Calculated properties

PBE0-D3(BJ) on a saddle from the learned potential OrbMol-v2 predicts that the oxidative addition reaction NiCl2 + SiH2Cl2 → Ni(SiH2Cl)Cl3 in the gas phase (remark: not checked against measurements; DFT didn't confirm this saddle) has a relative electronic energy of the TS, triplet path, referenced to infinitely separated reactants of 187.7 kJ/mol and a transition-state electronic energy relative to the separated reactants (quintet path) of 394.9 kJ/mol.

r2SCAN+rVV10 gives the reaction N-H* + Ta(NtBu)(NEtMe)3 → N-Ta(NtBu)(NEtMe)2* + HNEtMe (first ligand exchange) on TaN(0001) (θ phase), NH-terminated with every next-layer N site filled by NH (0.89 nm² surface cell) (remark: crowded by its periodic images; its electronic state is in doubt) a ZPE(TS) − ZPE(adsorbed state) of -0.15 eV and a ΔE_ZPE of the TS with respect to the separated reactants of -0.14 eV.

harmonic transition-state theory on RPBE//rev-vdW-DF2 gives the reaction RhCp(CO)2* → Rh(cyclo[CCHCHCHCH])(CO)2* + H* on Rh(111) precovered with 5.7 CO per nm² (surface cell area 1.57 nm²) (remark: a ligand is bound by another atom than usual; an adsorbate's ring lies on the surface, and has nearly left its metal; the barrier may be too high, as the path starts above the reactants' lowest state) a log₁₀(k_−1/s⁻¹), reverse step, per site with θ = 1 for each reacting adsorbate, T = 300 °C of 4.0.

transition-state theory on RPBE with PBEsol's prefactor gives an individual Mg atom on the (100) surface of Pd (remark: the same calculation in r2SCAN+rVV10 missed its lab check on barriers; the slab's magnetism may be an artefact) a single-path hopping rate in the most favourable direction at 25 °C of 220 s⁻¹, a single-path hopping rate in the most favourable direction at 100 °C of 27000 s⁻¹, a single-path hopping rate in the most favourable direction at 250 °C of 6.4e+06 s⁻¹ and a single-path hopping rate in the most favourable direction at 400 °C of 1.3e+08 s⁻¹.

rev-vdW-DF2//r2SCAN+rVV10 gives HCl/GeO2(110) (rutile, 8.4 molecules nm⁻² adsorbed on the clean surface) (1.07 nm² surface cell) (remark: sensitive to the slab's thickness) a surface-modification-induced change in vacuum level relative to the electrostatic potential at the slab center of 0.30 eV.

HISS predicts that an O vacancy near the interface of ZrO2/SiO2 on Si(001) (4.7 Å into the amorphous ZrO2 from interface 3, the second interface of SiO2 with ZrO2, at a site bonded to 3 Zr, Fermi level at the VBM of Si, against O2 molecules) (remark: one site in one model; not checked against measurements) has a defect formation energy E_f for q = +1 of 6.05 eV and a defect formation energy E_f for q = 0 of 6.72 eV.

rev-vdW-DF2//r2SCAN+rVV10 predicts that the reaction B(C2H5)3(g) → B(C2H5)2* + C2H5* (dissociative adsorption; B(C2H5)2 goes to the N atom and C2H5 to the Al atom) at two bonded surface atoms (bare Al and bare N) on AlN(10-10) (clean surface) (1.23 nm² supercell) (remark: not checked against measurements) has an energy of adsorption of the unreacted species (exothermic taken as negative) of -1.91 eV and a ΔE_rxn (separated reactants → product) of -2.27 eV.

RPBE//rev-vdW-DF2 gives Hf(NH3)F(a) → HfF(a) + NH3(a), HfN(100), Hf/N termination (remark: this method puts whole depositions too far uphill) a reaction energy at infinite separation of the adsorbed species of -0.07 eV.

RPBE predicts that substitutional Zr on the Co site at the coincidence-site interface of Si-terminated CoSi2(111) and Ta-terminated WC-structured TaN(0001) (0.86 nm² of interface per solute atom, surface cell ratio 7:12, relative rotation 10.9°, residual TaN strain -2.2% / -2.2%) (remark: not checked against measurements; an idealized interface, with no sites tried inside the TaN) has a segregation energy from its most stable form, off the lattice sites beside an empty Co site, in bulk CoSi2 (negative if bound) (most stable site) of -2.13 eV.

r2SCAN ΔSCF on r2SCAN+rVV10 geometries gives a C atom (in CH3; bonded to 3 H, and to Si of the surface) of reacted Hf(MeCp)2Me(OMe) (split into C13H17ClHfO (with Cl from the slab, with no bond to the surface) and CH3 (on Si)) on Cl-terminated Si(100)-(2×1) (one Cl per dimer atom) (adsorbed at an areal density of 0.42/nm²) (remark: its lab check passed, but had no case like this; other products may be lower) a C 1s binding energy (referenced to the vacuum level of the adsorbate-free surface, calibrated to one measured line) of 288.97 eV.

LDA on r2SCAN+rVV10 geometries predicts that a slab model of the monoclinic HfO2 (001) surface (P21/c, free-standing, 6 cation layers) (2×1 cell, bare, 2 In on Hf sites and 1 O vacancy per 53 Å² cell, dopants in the outermost cation layer) (remark: the same calculation in r2SCAN+rVV10 missed its lab check) has an In segregation energy from the middle of the slab, negative values favourable of -1.160 eV per In.

GGA-PBEsol predicts that tetragonal (P42/nmc) Hf0.5Zr0.5O2 with La on 12.5% of the cation sites and Mo on 6.25% of the cation sites (stress-free, one quasi-random Hf13Zr13La4Mo2O64 cell) (remark: not checked against measurements; the tetragonal cell is distorted, and is tetragonal only on average) has a min(a_pc, b_pc, c_pc) of 5.138 Å, a pseudocubic lattice parameter b_pc, with a_pc ≤ b_pc ≤ c_pc of 5.144 Å and a pseudocubic long-axis length of 5.298 Å.

r²SCAN predicts that an O atom (bonded to 2 Ga and 1 Zn at 1.83 to 1.99 Å) in In-Ga-Zn oxide (amorphous, 1:4:1 metal atomic ratio) (defect-free quenched configuration #3) (remark: such values missed their lab check; a learned potential made the glass) has a ¹⁷O quadrupole coupling constant (C_Q) of 5.82 MHz and an electric-field-gradient (EFG) asymmetry η of 0.30.

HSE gives indium substituting for silicon near the interface of amorphous SiO2 on amorphous InGaZnO4 (at a depth of 2.1 Å in amorphous SiO2 from interface 2, 4-fold coordinated by O) (remark: one site in one model; shallow levels aren't counted; includes a wider rearrangement of the stack) an energetically favored charge state with the Fermi level at the top of the valence band of amorphous InGaZnO4 of 1 e and a stable charge state with the Fermi level at the conduction band minimum of a-InGaZnO4 of -1 e.

r2SCAN+rVV10 gives the reaction Si-O + H2S → Si-SH + H-O of one molecule with one Si-O bond in amorphous Si2N2O (at one 1.63 Å bond picked for a low transition state, with the attacked Si bonded to 3 O and 1 N, and the leaving O to 2 Si at an angle of 122° to the bond) (remark: a learned potential made the glass) a calculated zone-center band gap of the bare supercell before adding the molecule of 4.11 eV and a calculated supercell band gap at Γ with the unreacted molecule nearby of 3.99 eV.

r2SCAN+rVV10 with HSE06 band edges gives I on Se's site in α-GeSe (Pnma) (remark: a further charge may be stable; this method missed its lab check) an only stable charge state of 1 e.

HSE06 on r2SCAN geometries gives an O atom (bonded to 1 Ga and 2 Zn at 1.82 to 1.95 Å) (the 3rd highest in coupling of 3 such) in a-Ga-Zn-O (cation ratio Ga:Zn = 1:1) (defect-free quenched configuration #5) (remark: such values missed their lab check; a learned potential made the glass) a ¹⁷O quadrupole coupling constant (C_Q) of 4.11 MHz.

PBEsol on rescaled r2SCAN geometries gives the V_Sc–S complex in ScAl (Pm-3m, no. 221) (7 Sc and 3 Al neighbouring S, after migration of one Al from its own sublattice to that of Sc, energy to create the vacancy included, S supplied by S2 gas, Sc removed to a pure Sc reservoir) (remark: not checked against measurements) a solution energy without ZPE correction of -0.74 eV and a heat of solution with the ZPE correction calculated in r2SCAN of -0.72 eV.

r2SCAN+rVV10 gives AlInSSe2 monolayer (α-In2Se3 type, Se-Al-S-In-Se bottom to top) (the polar form is the one with its fourfold metal below, uniform polarization reversal at fixed lattice, at the transition state) (remark: not checked against measurements) a shortest Al–Se bond length for 6-coordinate Al of 2.45 Å, a max. Al-Se distance (Al CN = 6) of 2.56 Å, a shortest Al–S bond length for 6-coordinate Al of 2.49 Å, a max. Al-S distance (Al CN = 6) of 3.01 Å, an In–S bond length at 4-coordinated In of 2.42 Å and a shortest In–Se bond length for 4-coordinate In of 2.58 Å.

optB88-vdW//rev-vdW-DF2 gives CH3CH2I(a) → C2H5(a) + I(a) on the Mo(110) surface with a preadsorbed fluorine density of 10.7 atoms/nm² (surface cell area 1.12 nm²) (remark: the same calculation in rev-vdW-DF2 missed its lab check on clean surfaces' barriers; the layer rearranges into a higher form than its reference, and a lower one may exist; the layer has a lower arrangement that the search missed; further bonds break past the saddle) a reverse reaction barrier with respect to separately adsorbed products of 1.73 eV.

HISS gives near-interfacial V_O defect with one F atom added, a-Al2O3 on a-SiO2 (5.2 angstroms inside the Al2O3 (amorphous) from interface 1) (remark: one site in one model; a nearby site is lower; a lower state of another sort isn't counted; includes a wider rearrangement of the stack; a lower structure may be missing; not checked against measurements) an E_b(F) at E_F = E_V of a-Al2O3 (vs. free F atom, E_b > 0 means bound) of 2.58 eV and a fluorine binding energy (positive when bound, relative to the free atom) for a midgap Fermi level in amorphous Al2O3 of 5.83 eV.

DD-RSH-CAM predicts that a Ru interstitial (Ru_i) in InAlP2 (P-4m2, no. 115) (remark: a lower state may be missing; this method missed its lab check on levels) has an emission FWHM at room temperature for electron capture in charge state +1 of 0.31 eV.

rev-vdW-DF2 predicts that an ordered monolayer of the silanetriol C7H10O3Si (O-H* + R-Si(OH)3 → O-Si(OH)2R* + H2O, R = benzyl) on (0001)-oriented β-Si3N4 functionalized with OH (6.0 nm⁻²) and NH (6.0 nm⁻²) (1-molecule cell, 2 molecules/nm²) (remark: this kind of calculation missed its lab check; such tilts were far too large; the silanes aren't cross-linked) has an off-normal tilt of the molecular chains of 74 °.

r2SCAN ΔSCF on r2SCAN+rVV10 geometries gives a surface In atom (bonded to 3 As, and to F of the adsorbate; 0.4 Å below the adsorbate-free surface's top heavy atom) beside reacted NF3 (split into F2N (on As) and F (on Ga and In)) on bare In0.5Ga0.5As(110) (coverage 0.69 per nm²) (remark: its lab check passed, but had no case like this; the alloy is an ordered stand-in; other products may be lower) a binding energy offset of the indium 3d5/2 photoemission peak from the substrate's own peak of 0.33 eV, an initial-state In 3d5/2 chemical shift referenced to the substrate signal of 0.04 eV and a final-state (screening) contribution to the In 3d5/2 binding energy shift from the substrate line of 0.29 eV.

DD-r2SCAN gives the vacancy–vacancy complex (VO–VO) in monoclinic hafnium(IV) oxide (P21/c, no. 14) (on O bonded to 3 Hf at 2.08 Å on average and O bonded to 3 Hf at 2.08 Å on average, magnetization 1 μB per cell at charge +3 and 0 μB per cell at charge +2) (remark: the pair isn't bound at some charges; such values missed their lab check) a vertical emission energy for radiative electron capture at charge state +3 of 1.76 eV and a vertical photoionisation energy for electron release from charge state +2 of 3.76 eV.

r²SCAN gives vacancy-assisted Si migration in Ru2Al3 (I4/mmm, no. 139) (at an Al lattice site with a paired Al vacancy, rich limits bounded by the pure elements or by spontaneously forming vacancies, no competing compounds included) (remark: this method missed its lab check; diffusion in real samples may be far faster) an activation energy of diffusion with equilibrium vacancies, Ru-rich of 3.17 eV and an activation energy of diffusion with equilibrium vacancies, Al-rich of 4.44 eV.

HSE gives the F–Mg complex (FO–MgAl) in theta-aluminum(III) oxide (charge +1, spin 1/2, on the O site with 3 Al at a mean 1.83 Å and the Al site with 6 O at a mean 1.93 Å, about C1 symmetry, nucleus: Mg with 5 O at 1.93 to 2.10 Å and 1 F at 2.13 Å, part of the defect, 2.1 Å from the atom with the most spin) (remark: HSE06, which gave the structure, may spread the hole too far) a ²⁵Mg nuclear quadrupole coupling constant of -12.1 MHz, an EFG asymmetry (V_xx − V_yy)/V_zz of 0.75, a local spin population from Voronoi analysis of -0.004 electrons, a local s-channel spin population (PAW-sphere projection) of -0.001 electrons and a p-orbital spin population in the atom's PAW sphere of -0.001 electrons.

r2SCAN on HSE06 geometries gives Cd replacing Sn (CdSn) in rutile tin(IV) oxide (charge 0, spin 1, about D2h symmetry, nucleus: Sn with 6 O at 2.06 to 2.07 Å, 4.21 Å from the atom with the most spin, mean of 8 alike) (remark: the isotropic part lacks core polarization) an isotropic component of the tin-119 hyperfine tensor of 11.9 MHz and a ¹¹⁹Sn dipolar hyperfine coupling T (A∥ = a_iso + 2T) of -0.22 MHz.

PBEsol on HSE06 geometries predicts that the Al–vacancy complex (AlSi–VO) in zircon (ZrSiO4) (charge +2, spin 1/2, about C1 symmetry, nucleus: Al with 4 O at 1.69 to 1.85 Å, part of the defect, 2.83 Å from the atom with the most spin) (remark: the isotropic part lacks core polarization) has an isotropic hyperfine parameter a for ²⁷Al of -0.85 MHz and a ²⁷Al anisotropic hyperfine constant b (A∥ = a + 2b) of 0.66 MHz.

HSE predicts that the Ca–Sn complex (CaGa–SnGa) in monoclinic gallium sesquioxide (charge +1, spin 1/2, on the Ga site with 6 O at a mean 2.00 Å and the Ga site with 6 O at a mean 2.00 Å, about C1 symmetry, nucleus: O with 2 Ga at 1.90 to 2.06 Å and 1 Ca at 2.30 Å, with the most spin) has a p-orbital spin population in the atom's PAW sphere of 0.672 electrons.

LAK on r2SCAN geometries gives an O atom (bonded to 4 In; 3.14 Å from the defect) at an O vacancy holding two H (charge +2; as one H on metal and a hydroxyl; the missing O was bonded to 1 In and 2 Zn; nearest metals Zn at 1.9 Å, Zn at 2.0 Å, In at 2.1 Å, In at 3.3 Å and Ga at 3.4 Å) in amorphous In-Ga-Zn oxide (In:Ga:Zn = 3:1:2) (remark: such values missed their lab check; a learned potential made the glass) a ¹⁷O quadrupole coupling constant (C_Q) of 2.42 MHz.

HSE06 on r2SCAN geometries gives an O atom (bonded to 2 In and 2 Zn at 1.97 to 2.41 Å) in a-In-Zn-O (cation ratio In:Zn = 2:1) (defect-free quenched configuration #5) (remark: such values missed their lab check; a learned potential made the glass) a ¹⁷O quadrupole coupling constant (C_Q) of -2.59 MHz.